Simulation summary

| Formula | Space group | Method | Calculated band gap [eV] |
|---|---|---|---|
| monoclinic FeNiPt | Cc, #9 | HSE06 | 0.00 |
| monoclinic AgCuGa$_{2}$Te$_{2}$Se$_{2}$ | C2, #5 | HSE06 | 1.19 |
| BiFeSc2O6 | R3 | HSE06 | 2.95 |
| cubic Be$_{3}$Mn$_{4}$Ge$_{3}$O$_{12}$S | P$\bar{4}$3n, #218 | r²SCAN+U | 3.19 |
| tetragonal Ta$_{2}$Sn | I4/mmm, #139 | r2SCAN | 0.00 |
| As2TeI | R-3m | r²SCAN+rVV10 | 0.00 |
| Ca2RhSnO6 | P21/c | HSE06 | 1.72 |
| trigonal CdNi(SO$_{4}$)$_{2}$ | P$\bar{3}$m1, #164 | HSE06 | 5.16 |